Computed values

| Compound | Case | Method | Remark | Result |
|---|---|---|---|---|
| (V_O + S) near the interface of monolayer MoS2 with an overlying amorphous SiO2 film | 1.8 Å into the amorphous SiO2 from interface 1 | HISS | one site in one model; includes a wider rearrangement of the stack; not checked against measurements | E_bind (free S atom reference, >0 = bound), EF = E_VBM of single-layer MoS2 4.66 eV |
| Si dangling bond (backed by two O and one Si) with added S near the interface of SiO2 on Si(001) (model 2) | 0.9 Å into the amorphous SiO2 from interface 1 | r2SCAN meta-GGA | one site in one model; a nearby site is lower; a lower state of another sort isn't counted; the site was built around H, so may be tight; a lower structure may be missing; the passivant also bonds to other atoms; includes a wider rearrangement of the stack; not checked against measurements | energy required to remove the S atom to a free neutral atom at fixed defect charge -1 4.96 eV |
| a regular Si-Si bond with added S near the interface of SiO2 on Si0.75Ge0.25(001) strained to Si | 1.6 Å into the Si0.75Ge0.25 from interface 1 | HSE06 hybrid DFT | one site in one model; not checked against measurements | energy required to remove the S atom to a free neutral atom at fixed defect charge 0 3.50 eV; energy released on binding a free S atom when EF lies at the top of the Si0.75Ge0.25 valence band 3.50 eV; binding energy with respect to free atomic sulfur for a mid-gap Fermi level in Si0.75Ge0.25 (positive means favourable) 3.50 eV; energy gain on capture of a neutral S atom from vacuum (Fermi level at the Si0.75Ge0.25 conduction-band minimum, positive if exothermic) 3.50 eV |